{"compound": "MgInAl", "space_group": "P4/nmm", "method": "DFT (r2SCAN)", "density of states N(E) averaged over approximately EF ± 0.2 eV [states/eV per atom]": 0.450}